Computed values

* rhombohedral MgPd$_{5}$ (R32, rhombohedral), Ag$_{\mathrm{Pd}}$ defect (next to 2 Mg and 10 Pd), 1 out of 20: GGA-PBEsol DOS near E$_{F}$ (about ±0.4 eV) 1.169 states/eV per atom
* monoclinic Ga$_{5}$AlAs$_{2}$Sb$_{4}$ (Pm, monoclinic): r²SCAN lattice parameter a 7.329 Å, unit cell dimension b 4.239 Å, lattice parameter c 10.36 Å
* hexagonal YIrBi (P$\bar{6}$2m, hexagonal), (10$\bar{1}$0) surface plane, 13.1 Å thick: vdW-DF-cx DOS near E$_{F}$ (about ±0.2 eV) 0.565 states/eV per atom
* ilmenite nickel titanate, P$_{\mathrm{O}}$ defect, 1 out of 24: PBEsol+DMFT (remark: not the ground state) maximum long-time d-shell magnetic moment in the paramagnetic phase 1.866 μB, max. instantaneous d moment 1.907 μB